- trigonal Ba$_6$PtNi (P-31c, trigonal): DFT-HSE06 density of electronic states g(E) within roughly 0.4 eV on either side of the Fermi level 0.699 states/eV per atom
- FeCuIr4Al8 (Pmmm): OFR2 density of electronic states g(E) within roughly 0.4 eV on either side of the Fermi level 0.385 states/eV per atom
- tetragonal Ti$_4$Rh$_8$NiPd$_3$ (I4/mmm, tetragonal): DFT-PBEsol density of electronic states g(E) within roughly 0.4 eV on either side of the Fermi level 0.842 states/eV per atom, ΔE$_{mix}$ vs. P4/mmm TiRh$_2$Ni and P4/mmm TiRh$_2$Pd 3.128 meV/atom
- rhombohedral Y$_3$ScO (R-3m, rhombohedral), $\mathrm{Cl_{O}}$ defect, 1 of 7 replaced: DFT-PBEsol density of electronic states g(E) within roughly 0.4 eV on either side of the Fermi level 1.149 states/eV per atom